First-principles data

Q: What does r²SCAN give for titanium iron antimonide (Ti₄FeSb₂) (space group I4/mcm)?
A: The formation energy per atom is -0.46 eV per atom.

Task: estimate the r²SCAN+rVV10 result for yttrium gallium telluride (YGaTe₃) (space group Cmc2₁).
Answer: formation energy per atom -0.99 eV per atom

Q: What does r²SCAN give for potassium silver iodide (K₅AgI₄) (space group I4/m)?
A: The formation energy per atom is -1.32 eV per atom.

Q: What does HSEsol give for SrAg3F6 (space group Cmmm)?
A: The formation energy per atom is -1.95 eV per atom.

Task: estimate the r²SCAN result for chalcopyrite cadmium germanium diphosphide (space group I4̄2d).
Answer: formation energy per atom -0.17 eV per atom
In the lab, it shows a formation enthalpy of -97.2 kJ/mol.

Q: What does r²SCAN give for KBiW2O8 (space group C2/c)?
A: The formation energy per atom is -2.19 eV per atom.

Task: estimate the r²SCAN result for titanium tin carbide (Ti₃SnC) (space group Pm3̄m).
Answer: formation energy per atom -0.65 eV per atom

Q: What does r²SCAN+rVV10 give for rubidium sodium lead oxide (RbNaPbO₃) (space group Cmcm)?
A: The formation energy per atom is -1.42 eV per atom.